DFT results

HfO2 (Pca21), Si on Hf's site next to Ti on Hf's site, charge -3, spin 3/2, about C1 symmetry, nucleus: O with 1 Si at 1.70 Å and 2 Hf at 2.09 to 2.23 Å, 3.18 Å from the atom with the most spin / HSE06 hybrid DFT (remark: a state with opposed spins is lower; the ground state is unsure; the electron may be partly the host's own; the sign means little, as η is near 1) / ¹⁷O C$_{Q}$ 3.63 MHz / η$_{Q}$ 0.98